We ran PET-MAD-S 1.6 (machine-learned potential) on Rb4GaVF12 (space group P-3m1, #164) and found that its lowest optical phonon at the zone centre (negative if imaginary) is 45.57 cm⁻¹.

We ran r2SCAN+D3(BJ) on Al4TeSe2S (space group P3m1) and found that its lowest optical phonon at the zone centre (negative if imaginary) is 21.98 cm⁻¹.

We ran MACE-MPA-0 (machine-learned potential) on MgHgZn2O4 (space group Ima2, #46) and found that its lowest optical phonon at the zone centre (negative if imaginary) is 27.22 cm⁻¹.

We ran Tersoff (force field) on wurtzite SiGe (space group P63mc) (+0.8% biaxial strain in the (10-10) plane) and found that its lowest optical phonon at the zone centre (negative if imaginary) is 126.5 cm⁻¹.

When ScAg3C (space group Pm-3m, #221) is calculated with PET-OMat-S (machine-learned potential), the lowest optical phonon at the zone centre (negative if imaginary) is 46.21 cm⁻¹.

When Ba3Zr2Te7 (space group I4/mmm, #139) is calculated with PBE, the lowest optical phonon at the zone centre (negative if imaginary) is -31.13 cm⁻¹.

When ordered Cd0.5Zn0.5Te (space group R3m, #160) is calculated with PET-MAD-S 1.6 (machine-learned potential), the lowest optical phonon at the zone centre (negative if imaginary) is 38.17 cm⁻¹.

We ran rigid-ion Morse (force field) on GeSi2O6 (space group C2, #5) (+1% uniaxial strain along [001]) and found that its lowest optical phonon at the zone centre (negative if imaginary) is 138.5 cm⁻¹.

We ran r2SCAN on PNbS4 (space group I-4, #82) (-1% biaxial strain in the (001) plane) and found that its lowest optical phonon at the zone centre (negative if imaginary) is 112.0 cm⁻¹.

When HfSnS2Se2 (space group P2/m, #10) is calculated with PBE+D3(BJ), the lowest optical phonon at the zone centre (negative if imaginary) is 36.59 cm⁻¹.

We ran PBEsol on AlHf2NbO8 (space group I-4, #82) and found that its lowest optical phonon at the zone centre (negative if imaginary) is 94.93 cm⁻¹.

We ran PBEsol on Sb2CS (space group R3m) and found that its lowest optical phonon at the zone centre (negative if imaginary) is 36.78 cm⁻¹.

We ran LDA on a two-dimensional structure of Bi2SeTe2 and found that its lowest optical phonon at the zone centre (negative if imaginary) is 41.52 cm⁻¹.

When MnFeSi (space group P63/mmc, #194) is calculated with MACE-MPA-0 (machine-learned potential), the lowest optical phonon at the zone centre (negative if imaginary) is -149.7 cm⁻¹.

We ran GFN1-xTB (tight binding) on ordered Ge0.125Si0.875 (space group Cm, #8) (at 2 GPa) and found that its lowest optical phonon at the zone centre (negative if imaginary) is 77.85 cm⁻¹.

When tetragonal lead titanate (space group P4mm, #99) (+1.6% uniaxial strain along [001]) is calculated with PBE, the lowest optical phonon at the zone centre (negative if imaginary) is 93.61 cm⁻¹, the mean electronic relative permittivity is 6.069, the long-wavelength refractive index (mean over directions) is 2.463 and the birefringence (extraordinary less ordinary index) is -0.055. As measured, unstrained PbTiO3 (P4mm) has an electronic permittivity of 7 (300 K). As measured, unstrained PbTiO3 (tetragonal, P4mm) has a refractive index of 2.75 (at 589 nm).